| compound | symmetry | method | shear modulus μ [GPa] | Young modulus [GPa] |
|---|---|---|---|---|
| MgV₂B₆ | P6/mmm, hexagonal | r2SCAN meta-GGA | 201 | 465 |
| Pt₆SbAsTe₂ | P2₁/m, monoclinic | r2SCAN+D4 | 29 | 78 |
| Ca2Pr3As4Br | R-3m | r2SCAN+rVV10 | 35 | 87 |
| Cs₂PdI₂Cl₄ | I4/mmm, tetragonal | r2SCAN+rVV10 | 11 | 28 |
| gallium(I) sulfide | P6₃/mmc, hexagonal | r2SCAN+rVV10 | 34 | 84 |
| HfMnB₄ | Cmmm, orthorhombic | r2SCAN meta-GGA | 208 | 483 |
| BaMnAlF₇ | C2/c, monoclinic | r2SCAN+U | 30 | 80 |
| ScAlCTe | Pna2₁, orthorhombic | r2SCAN meta-GGA | 32 | 84 |
| Sc₃TaS₇ | R3̄, rhombohedral | r2SCAN meta-GGA | 35 | 86 |
| MgTiN2 | I-42d | r2SCAN meta-GGA | 65 | 170 |
| Pt2TiO6 | P42/mnm | r2SCAN meta-GGA | 84 | 228 |
| CaZnSnP₂ | P6₃mc, hexagonal | r2SCAN+rVV10 | 40 | 99 |